Experiment gives SrTiO3 (Pm-3m) a density of 5.13 g/cm³ (specific gravity). At the GGA-PBE level, tetragonal strontium titanium trioxide (space group P4mm) shows a lattice constant a of 3.933 Å, a lattice parameter c of 3.983 Å, a ρ of 4.946 g/cm³, an average distance from each atom to its closest neighbor of 2.078 Å and a shortest interatomic distance involving Ti of 1.864 Å.